Computed values

PBEsol on HSE06 geometries run on monoclinic hafnia (space group P2_1/c), Va_O–W_Hf pair, charge -1, spin 3/2, on the O site with 3 Hf at a mean 2.08 Å, about C1 symmetry, nucleus: Hf with 7 O at 2.05 to 2.25 Å, 3.31 Å from the atom with the most spin finished: atomic spin population (Voronoi partitioning) = 0.025 electrons